At the HSE level, an oxygen divacancy in hexagonal lanthanum(III) oxide (charge -3, spin 3/2, on the O site with 4 La at a mean 2.39 Å and the O site with 4 La at a mean 2.39 Å, about C2h symmetry, nucleus: O with 4 La at 2.33 to 2.44 Å, 4.6 Å from the atom with the most spin, mean of 4 alike) (remark: the ground state is unsure) shows a ¹⁷O principal hyperfine coupling constant (smallest in magnitude) of 0.07 MHz, a principal component of A(¹⁷O) with the second-largest magnitude of 0.37 MHz, an oxygen-17 hyperfine interaction tensor eigenvalue farthest from zero of -1.69 MHz and a core spin-polarisation contribution to A_iso(¹⁷O) of 0.33 MHz.

At the r2SCAN+rVV10 level, w-AlN:B with B at 20.8% of cation sites (zero external stress, random alloy modelled by one Al38B10N48 SQS) shows an average Born effective charge of Al perpendicular to the c axis of 2.54 e, an average Born effective charge of Al along the c axis of 2.73 e, an average Born effective charge of B perpendicular to the c axis of 2.29 e, an average Born effective charge of B along the c axis of 2.29 e, an average Born effective charge of N perpendicular to the c axis of -2.49 e and an average Born effective charge of N along the c axis of -2.64 e.

According to GGA-PBEsol, a 5-atom W cluster on TiN(111), with a full layer of O in the places of the next N, and H on one O in three (unreacted adsorbed state) (remark: the same calculation in r2SCAN+rVV10 missed its lab check; rests on an intact structure that is metastable against reacting with the surface; an idealized termination; the flat form isn't level) has an energy of the heaped or upright form less the flat-lying form of -1.84 eV.

At the RPBE on rescaled r2SCAN geometries level, an unsupported nanowire of diameter 0.47 nm with its axis along [110], made of titanium aluminide (P4/mmm) (indices of the four-atom cell, 3 atoms per repeat, as Al2Ti) (remark: the relaxation wasn't fully converged) shows a largest atomic moment, m_max of 1.24 μB, an algebraically smallest magnetic moment on any atom (largest moment defined as positive) of 0.02 μB and a sum of local magnetic moments per 3-atom cell of 1.28 μB.

At the HSE level, an O vacancy holding one H (charge 0; as H on metal; the missing O was bonded to 2 In, 1 Ga and 1 Zn; nearest metals In at 2.0 Å, In at 2.1 Å, In at 2.5 Å, Zn at 2.6 Å and Ga at 3.2 Å) in amorphous In-Ga-Zn-O (In:Ga:Zn = 3:1:1) (remark: not checked against measurements; a learned potential made the glass) shows an energy above the average of the two neighbouring charge states (positive values indicate a form that is never stable) of 1.70 eV.

According to r2SCAN with HSE06 band edges, interstitial Fe in B20 ruthenium monosilicide (remark: an unsure finite-size correction; a lower state may be missing; a charge may not be stable; such peaks were too low in GaN; this method missed its lab check on levels) has an emission maximum assuming radiative electron capture by a center of charge +1 of 0.33 eV.

At the r2SCAN + Boltzmann transport with a constant mean free path level, LuPtSn (P-62m) (r2SCAN structure) (remark: not checked against measurements) shows a [ρ(B) − ρ(0)]/ρ(0) (orbital, B ⊥ J, mean of three axes, Bλ = 100 T nm) of 0.33 %, a [ρ(B) − ρ(0)]/ρ(0) (orbital, B ⊥ J, mean of three axes, Bλ = 1000 T nm) of 14 %, an orbital Δρ_∥/ρ_0 averaged over three axes at Bℓ = 100 T·nm of 0.12 % and an orbital Δρ_∥/ρ_0 averaged over three axes at Bℓ = 1000 T·nm of 4.1 %.

At the r2SCAN-D4/SMD//B3LYP-D4 level, the aqueous cleavage of the Ge-H bond of GeH(GeH3)2-H (a cluster model of germanium) by OH⁻ (no further explicit waters, etchant at 1 mol/L, direct path with no adduct) (remark: this method missed its lab check; no saddle was found, so a constrained structure stands in for it; with so few waters the separated reactants lie too high, so the etchant seems too reactive) shows a Gibbs free energy change from the isolated reactants to the first transition state, where the germanium–oxygen bond forms and the germanium–hydrogen bond breaks, at 25 °C of 77.3 kJ mol⁻¹.

At the optB88-vdW//rev-vdW-DF2 level, the transfer of one oxygen atom from adsorbed MoO(NH)Cl2 to the Mo/N-terminated β-Mo2N(001) surface to leave adsorbed Mo(NH)Cl2 (remark: this method puts whole depositions too far uphill) shows a reaction energy with each species adsorbed separately of 0.96 eV.

At the r2SCAN+rVV10 level, Mg_Al at the 180° domain wall parallel to (10-10) in hexagonal wurtzite AlN (IDB* (zigzag), biaxial (0001) strain of +4%, defect charge state -1, areal density on the wall 1/(94 Å²)) (remark: not checked against measurements; uncorrected for its images' field, which can attract the wall) shows a defect–domain-wall binding energy (positive = attractive) of 0.137 eV and a magnitude of the defect energy difference between the two domains of 0.000 eV.

According to r2SCAN+rVV10, one Kr atom in Si3N4 glass (static geometry at the minimum-energy site of one simulation cell, centre 2.64 Å from the closest atom of the guest-free glass, closest contact Kr···N = 2.82 Å) (remark: a learned potential made the glass) has a harmonic vibrational frequency of the guest's highest mode with the glass atoms frozen of 180 cm^-1, an ω_harm of the guest (2nd highest mode, fixed host) of 140 cm^-1 and a 3rd highest harmonic vibrational wavenumber of the guest in the rigid glass of 130 cm^-1.

According to HSE06 on r2SCAN geometries, an In atom (neighbours O at 2.10, 2.12, 2.12, 2.17 and 2.19 Å; nearest metal Ga at 3.00 Å; 3.94 Å from the defect) at an O vacancy (charge +1; the missing O was bonded to 1 In, 1 Ga and 2 Zn; nearest metals Ga at 1.9 Å, Zn at 2.2 Å, Zn at 2.2 Å, In at 2.4 Å and In at 3.5 Å) in amorphous In-Ga-Zn-O (In:Ga:Zn = 3:2:1) (remark: not checked against measurements; a learned potential made the glass; it may ionize in a larger cell; this method's Ga and In couplings were 30 to 70% too small in two measured radicals; the isotropic part lacks core polarization; this form is never the stable one in HSE06) has an isotropic ¹¹⁵In HFCC of 103 MHz, a ¹¹⁵In HFCC (smallest-magnitude principal component) of 101 MHz, a principal value of A(¹¹⁵In) with the second-largest magnitude of 101 MHz and a ¹¹⁵In HFCC (largest-magnitude principal component) of 108 MHz.

At the harmonic transition-state theory on r2SCAN+rVV10//rev-vdW-DF2 level, the elementary step Ta(NH2)Br3* → Ta(HBr)(NH)Br2* on the N termination of ε-TaN(10-11) (remark: the same calculation in rev-vdW-DF2 missed its lab check on barriers; only an estimate, as no saddle converged) shows a log10 of the forward rate constant in s⁻¹ at 200 °C of -5.4, a log10 of the forward rate constant in s⁻¹ at 300 °C of -2.0, a log10 of the forward rate constant in s⁻¹ at 400 °C of 0.3 and a log10 of the reverse rate constant in s⁻¹ at 300 °C of 7.7.

At the ωB97M-V/C-PCM//B3LYP-D4 level, the aqueous-phase reaction of H3PO4 with Ge(OH)2(GeH3)2 to form P(O)(OH)2(OGe(OH)2(GeH3)) and GeH4 (undissociated species, c = 1 mol/L, pure H2O as implicit solvent only) (remark: checked against only a few measurements) shows a Δ_rG(25 °C) of -33.0 kJ mol⁻¹.

At the ωB97M-V/SMD//B3LYP-D4 level, Si-Si bond oxidation by H2O2 in water (silicon cluster model Si(SiH3)(OH)F-SiH3) (3 extra explicit H2O, [etchant] = 1 M, multistep oxidation pathway) (remark: this method missed its lab check; in ωB97M-V/SMD it lies below a neighboring minimum, so is no barrier from that side) shows a Gibbs free energy of the first transition state (Si-O bond formation and H transfer) relative to the separated reactants at 25 °C of 39.4 kJ mol⁻¹.

According to r²SCAN, a Be atom occupying an Al lattice site in sapphire (aluminium oxide) (energetically preferred configuration in each charge state) (remark: not checked against measurements) has a defect relaxation volume in charge state -1 at E_F = E_VBM of -0.4 Å³, a relaxation volume at charge -1, Fermi level at the bottom of the conduction band of -8.3 Å³, a gradient of formation energy against tensile biaxial strain, (001) plane, charge -1, p-type limit (E_F at VBM) of -17 meV/% and a rate of change of formation energy with axial tensile strain, stress applied along [100] only, charge -1, electron chemical potential at the valence band maximum of -6 meV/%.

At the r2SCAN+rVV10//rev-vdW-DF2 level, the reaction Ta(C2H4)Br4* → TaBr4* + C2H4* on Al-terminated Al3Ta(110) (remark: this method puts whole depositions too far uphill) shows a reaction energy with each species adsorbed separately of -0.40 eV.

According to HSE, a substitutional Te dopant in silicon (charge +1, spin 1/2, about Td symmetry, nucleus: Si with 4 Si at 2.35 to 2.36 Å, 3.87 Å from the atom with the most spin, mean of 12 alike) (remark: probably depends on the cell's size; sensitive to the k-mesh; the isotropic part lacks core polarization) has a ²⁹Si A-tensor principal component of least magnitude of -1.53 MHz, an intermediate-magnitude principal value of the ²⁹Si hyperfine tensor of -1.66 MHz and a ²⁹Si HF tensor principal value A_ii (largest in magnitude) of -3.32 MHz.

According to r2SCAN on r2SCAN+rVV10 geometries, a C atom (bonded to H and 2 C, and to W of the surface; C-C 1.44 to 1.46 Å, C-surface W 2.51 Å) of intact adsorbed pyridine on clean (110) surface of tungsten (adsorbed at a surface density of 0.88 × 10¹⁴ per cm²) has a Bader atomic charge q(C) in the electronic ground state of -0.26 e, a C Bader charge (core-hole state, incl. hole charge) of -1.24 e and a change in adsorbate Bader electron population from the ground state to the core-hole state (overestimates electron transfer) of 0.84.

At the r2SCAN+rVV10 level, the reaction [C4H7O]* + Ru(tmm)(CO)3 → [C4H7O]Ru(tmm)(CO)2* + CO (Ru(tmm)(CO)3 = tricarbonyl(trimethylenemethane)ruthenium) at a full inhibitor layer of butanal (bound by butanal → C4H7O* + ½ H2; 3.8 per nm²), less one molecule per cell, on bare ruthenium(0001) (1.57 nm² supercell) (remark: not checked against measurements; from a constrained structure, not a true saddle) shows a ΔE_TS (vs. separated reactants) of -0.85 eV.

According to transition-state theory on HSE06-D3(BJ)//r2SCAN+rVV10, SiHCl3 adsorbed on Si0.5Ge0.5(100)-(2×1), with one H on each dimer atom (1.22 nm² cell) (remark: not checked against measurements; one random arrangement of the alloy) has a lg(k_des/s⁻¹), molecular desorption, T = 150 °C of 11.4, a lg(k_des/s⁻¹), molecular desorption, T = 250 °C of 12.3 and a lg(k_des/s⁻¹), molecular desorption, T = 350 °C of 12.8.

According to HSE, Si dangling-bond defect of the Si_2O≡Si type near the interface of Al2O3 on Si(001) (top interface Al2O3/Si(001), no. 1, 0.6 Å on the Si side) (remark: one site in one model; this method failed its lab check) has a 0/-1 trap level above the valence band edge of amorphous Al2O3 of 3.13 eV and a CTL (0/-1) depth below the a-Al2O3 CBM of 2.31 eV.

At the HSE level, interstitial O next to interstitial O in monoclinic HfO2 (P21/c) (in its lowest form at each charge) (remark: the supercell may bias an open shell's anisotropy; not checked against measurements) shows a gradient of formation energy against tensile biaxial strain, (001) plane, charge +1, p-type limit (E_F at VBM) of -100 meV/% and a rate of change of formation energy with axial tensile strain, stress applied along [100] only, charge +1, electron chemical potential at the valence band maximum of -8 meV/%.

At the ωB97M-V/SMD//B3LYP-D4 level, the aqueous cleavage of the Si-C bond of Si(OH)3-C2H5 (a cluster model of a low-k film, as made or after a plasma) by HF (associative pathway, 3 additional explicit waters, etchant concentration 1 mol/L) (remark: this method missed its lab check) shows a gas-phase electronic term ΔE‡_gas of the Gibbs energy of activation at 25 °C of 78.7 kJ mol⁻¹, an implicit solvation contribution to the free energy barrier at 25 °C of 25.0 kJ mol⁻¹, a ZPE part of the Gibbs barrier (25 °C) of 4.4 kJ mol⁻¹, a thermal enthalpy term ΔH‡_therm of the Gibbs energy of activation at 25 °C of -2.7 kJ mol⁻¹ and a -TΔS term in the Gibbs free energy barrier at 25 °C of 56.2 kJ mol⁻¹.

According to r2SCAN with HSE06 band edges, interstitial Cr in argutite (germanium oxide) (μ_i = μ_i(pure element) for every species) (remark: a lower state may be missing; an unsure finite-size correction; not checked against measurements) has a defect formation enthalpy with the Fermi energy at midgap of 0.02 eV and a defect charge state q (E_F at midgap) of 3 e.

At the RPBE on r2SCAN+rVV10 geometries level, (0001)-oriented wurtzite AlN between short-circuited (001)-oriented VN electrodes (single-domain film of 8 cation layers, sharp interfaces, rocksalt VN electrodes strained to the film lattice) (remark: the same calculation in r2SCAN+rVV10 missed its lab check; the electrode is strained by up to 7.3%; an electrode reconstructed; sensitive to spin; includes any change in the interface's bonding) shows a Φ_n(P away from electrode) − Φ_n(P toward electrode) of -0.11 eV.

At the r2SCAN with spin–orbit coupling + Boltzmann transport with a constant mean free path level, LaRuSi3 (I4mm) (relaxed using the r2SCAN functional) (remark: not checked against measurements) shows a [ρ(B) − ρ(0)]/ρ(0) (orbital, B ⊥ J, mean of three axes, Bλ = 100 T nm) of 0.53 %, a [ρ(B) − ρ(0)]/ρ(0) (orbital, B ⊥ J, mean of three axes, Bλ = 1000 T nm) of 23 %, an orbital Δρ_∥/ρ_0 averaged over three axes at Bℓ = 100 T·nm of 0.15 % and an orbital Δρ_∥/ρ_0 averaged over three axes at Bℓ = 1000 T·nm of 5.0 %.

According to HSE06+rVV10 on r2SCAN+rVV10 geometries, one Co atom on free-standing pristine monolayer GaSe (where it lands, in a periodic sheet of 64 atoms) has a HOMO energy referenced to vacuum at the atom-bearing face of -5.92 eV and a LUMO energy relative to the vacuum level on the atom's side of -3.72 eV.

According to CCSD(T) with measured sublimation enthalpies, the reaction Mo((CH3)3CN)2Cl2(g) + 2 SiH(CH3)3(g) → Mo(s) + 2 SiCl(CH3)3(g) + 2 CH3C(CH2)CH3(g) + 2 H2(g) + N2(g) has a reaction enthalpy at 298 K of -0.62 eV.

According to PBE0-D3(BJ)//ωB97X-D3(BJ), gaseous Ru(allyl)Br (name: (allyl)bromoruthenium) (remark: not checked against measurements) has a vertical ionisation energy (VIE) of 8.06 eV, an electron affinity (vertical) of 1.56 eV, an adiabatic electron affinity (AEA) of 1.68 eV and a VDE of the anion of 1.75 eV.

According to r2SCAN with a full core hole, a hydroxyl's O at interstitial H (charge +1) in Ga2O3 in the amorphous phase (remark: such values missed their lab check; a learned potential made the glass; some sites include a lasting rearrangement of the glass) has a shift in the centre of gravity of the O K-edge absorption with respect to the same atom in the absence of the defect, mean across 16 sites of 0.84 eV, a first-moment (centroid) shift ΔE of the O K-edge absorption versus the same atom in the defect-free host, lowest of 16 sites of 0.26 eV, a defect-induced shift of the O K-edge XAS centroid for the same atom (highest of 16 sites) of 1.26 eV and a site-to-site variation in the centroid shift of the oxygen K-edge absorption spectrum (1σ, 16 sites) of 0.28 eV.

According to PBE0-D3(BJ)/SMD//B3LYP-D4, the aqueous cleavage of the Si-O bond of Si(OSiH3)(CH3)2-OSiH3 (a cluster model of a low-k organosilicate) by water (3 further explicit waters, in pure water, associative path) (remark: this method missed its lab check; in ωB97M-V/SMD it lies below a neighboring minimum, so is no barrier from that side) has a Gibbs free energy of the second transition state (H transfer) relative to the separated reactants at 25 °C of 112.7 kJ mol⁻¹ and a ΔG‡(TS3) relative to separated reactants (Si–O scission + 2 H transfers, 25 °C) of 121.0 kJ mol⁻¹.